Calculated properties

| Crystal | Space group | Method | E_f [eV atom⁻¹] |
|---|---|---|---|
| Al2NP | R3m | GGA-PBE | -0.67 |